Computed values

According to PBE0-D3(BJ), gaseous Co(tBu-dad)2 (tBu-dad: 1,4-di-tert-butyl-1,4-diazabutadiene) has an energy of the broken-symmetry quartet relative to the doublet of 28.1 kJ/mol.